LDA+SOC predicts that Cd$_2$Hg$_2$SSe$_3$ (space group #156) has a wavenumber of the lowest-lying optical phonon at the Brillouin zone centre (negative if imaginary) of 21.65 cm^-1.
HSE predicts that Co$_4$SbAs$_3$S$_4$ (space group #1) has a mean atomic volume of 14.8 A^3/atom.